{"compound": "baddeleyite-type HfO2", "system": "Ba-for-Hf substitution complexed with a W-for-Hf substitution, charge +1, spin 1/2, about C1 symmetry, nucleus: O with 3 Hf at 2.01 to 2.88 Å, 1 O at 2.03 Å and 1 Ba at 2.45 Å, 2.03 Å from the atom with the most spin", "method": "HSE", "remark": "a lower, rearranged state exists", "site-projected net spin of p character (PAW sphere) [electrons]": 0.364}